DFT results

pristine CoSi<sub>2</sub>(111) terminated by a complete Si–Co–Si triple layer, C atom (bonded to 3 H and N; C-N 1.49 Å; one of 8 alike) of intact adsorbed Ta(NMe2)5, adsorbed at an areal density of 0.91/nm² | RPBE ΔSCF on r2SCAN+rVV10 geometries (remark: its lab check passed, but had no case like this; at best metastable, as a reacted form is lower) | BE(C 1s) relative to the Fermi edge with single-line experimental calibration: 285.25 eV
bare Cu(111) surface, C atom (in CH3; bonded to 3 H, and to 3 Cu of the surface) of the adsorbed product of the step SiMe3* → SiMe2* + Me* (earlier: SiMe3(NMe2) dissociates at its bond to NMe2), adsorbed at an areal density of 1.14/nm² | PBEsol ΔSCF on r2SCAN+rVV10 geometries (remark: its lab check passed, but had no case like this; the product may have lower forms) | BE(C 1s) relative to the Fermi edge with single-line experimental calibration: 283.87 eV
a-SiO<sub>2</sub> with OH coverage of 4.1 nm⁻², C atom (in C2H4O; bonded to H, O and C, and to O of the surface) of reacted MeCHO (inserted into a surface Si-O bond), adsorbed at an areal density of 0.69/nm² | HSE06 ΔSCF on r2SCAN+rVV10 geometries (remark: its lab check passed, but had no case like this; one small patch, and a learned potential made the glass; the surface is metastable, as it has a lower form; other products may be lower) | C 1s XPS peak position on a binding-energy scale zeroed at the adsorbate-free surface's vacuum level and calibrated with one measured line: 294.22 eV
bare Rh(111) surface, C atom (bonded to F, and to 3 Rh of the surface) of intact adsorbed CF, adsorbed at an areal density of 1.01/nm² | r2SCAN ΔSCF on r2SCAN+rVV10 geometries (remark: its lab check passed, but had no case like this) | BE(C 1s) relative to the Fermi edge with single-line experimental calibration: 285.40 eV